First-principles data

NbLi$_{2}$AsO$_{6}$ (space group R3, No. 146), tungsten atom occupying a niobium lattice site, 1 out of 4; r2SCAN (remark: doubtful); net magnetic moment of the simulation cell (spin only): 1 Bohr magnetons
Ta$_{3}$Ti$_{3}$C$_{4}$Si$_{2}$ (space group P3m1, No. 156), neutral missing tantalum atom (site 1 of 3), 48-atom supercell; PBE; density of states within about 0.4 eV of the Fermi energy: 0.334 states/eV per atom